amorphous In-Ga-Zn oxide (In:Ga:Zn = 1:3:6), Ga atom (neighbours O at 1.83, 1.85 and 1.88 Å; H at 1.66 Å; nearest metal Zn at 3.06 Å; 1.66 Å from the defect) at an O vacancy holding one H (charge +1; as H on metal; the missing O was bonded to 1 In, 2 Ga and 1 Zn; nearest metals Ga at 1.8 Å, Zn at 1.9 Å, In at 2.6 Å, Ga at 2.9 Å and Ga at 3.3 Å)
functional: HSE06 on r2SCAN geometries
remark: such values missed their lab check; a learned potential made the glass; includes a lasting rearrangement of the glass; the sign means little, as η is near 1
⁷¹Ga QCC (C_Q): 11.7 MHz
asymmetry parameter of the nuclear quadrupole interaction: 0.89